The (01-1) surface of Mn3Nb(PO4)4 in P1 (ending in half a plane of O over P and O, from the bulk band edges) was studied in DFT-HSE06, where its ionization potential equals 8.25 eV.
Within DFT-r2SCAN, BaAg2O2(100) in I4_1/amd (half a layer of Ag termination above BaAgO2, from the bulk band edges) is found to have an ionization potential of 4.16 eV.
Within DFT-HSE06, ZnAl4O7(110) in C2/c (O termination above Al, from the bulk band edges) is found to have an ionization potential of 8.03 eV.
Within DFT-HSE06, the (101) surface of Ga4Sb3As in I-42m (ending in half a plane of As over Ga, from the bulk band edges) is found to have an ionization potential of 4.79 eV.